With r²SCAN, we obtain for a neutral Hg vacancy in MgHgSe2 in Pmn21 a vacancy-induced change in total magnetic moment of 0.00 μB.